VBr3 (No. 2) / r2SCAN+U+rVV10 / magnetisation μ0M: 0.21 T
NpSrNa2Br8 (No. 10) / r2SCAN+rVV10 / magnetisation μ0M: 0.087 T
Rh9PdPt2 (P4/mmm) / r2SCAN meta-GGA / magnetisation μ0M: 0.15 T / electron spin polarisation at εF: 7 %
Fe7Ti (No. 229) / r2SCAN meta-GGA / magnetisation μ0M: 1.87 T / electron spin polarisation at εF: -58 %
Fe21Nb2B6 (No. 225) / r2SCAN meta-GGA / magnetisation μ0M: 1.78 T / electron spin polarisation at εF: -43 %
MnN2F4 (No. 12) / r2SCAN+U+rVV10 / magnetisation μ0M: 0.36 T
Ag2NiNpO6 (R-3) / r2SCAN+U / magnetisation μ0M: 0.096 T / electron spin polarisation at εF: 99 %
Y3Co2 (Pnnm) / r2SCAN meta-GGA / magnetisation μ0M: 0.062 T / electron spin polarisation at εF: 22 %
Yb(H2PO2)3 (C2/m) / r2SCAN+rVV10 / magnetisation μ0M: 0.060 T
Cs2KGdF6 (I4/m) / r2SCAN meta-GGA / magnetisation μ0M: 0.38 T
PtNi2 (No. 12) / r2SCAN meta-GGA / magnetisation μ0M: 0.62 T / electron spin polarisation at εF: -74 %
GdCeS3 (No. 62) / r2SCAN meta-GGA / magnetisation μ0M: 0.10 T
MgCu6OF11 (No. 1) / r2SCAN meta-GGA / magnetisation μ0M: 0.16 T / electron spin polarisation at εF: -100 %
C20H28CuNa2O26 (No. 12) / r2SCAN+rVV10 / magnetisation μ0M: 0.016 T
Hg2SrLiF8 (No. 2) / r2SCAN meta-GGA / magnetisation μ0M: 0.068 T / electron spin polarisation at εF: -100 %
Cu2TiV3(PO4)6 (P1) / r2SCAN+U / magnetisation μ0M: 0.081 T / electron spin polarisation at εF: 100 %